DFT results

## Ru-Bi compound RuBi₂ (C2/m, #12)
r2SCAN results
remark: without LO-TO splitting
top optical phonon: 203 cm⁻¹

## YNiO2 (P4/mmm), on the lattice of LaNiO2
MACE-MPA-0 (machine-learned potential) results
bulk modulus: 51 GPa